Calculated properties

a mean-field microkinetic model on RPBE//rev-vdW-DF2 (worse than guessing on published processes) gives thermal ALD of CuAl on Al/Cu-terminated η2-CuAl(001) (axes b < c < a) from Cu(acac)2, then AlI3, then H2 (doses: 10 Pa for 2 s then 100 Pa for 10 s then 100 Pa for 10 s, with 5 s purges, acac: acetylacetonate) (remark: this model missed its lab check; growth from the precursor alone may be false; the precursor already loosens a ligand as it lands; the model has no sink for the precursor's carbon, so any that stays limits growth; saturation is unsure, as dense layers rebuild the surface; no growth of CuAl, with solid Al2O3 favoured; that may be false, as this functional puts deposition too far uphill) a net Al deposition per ALD cycle at 300 °C of -0.039 atoms/nm² and a net Cu deposition per ALD cycle at 300 °C of -0.035 atoms/nm².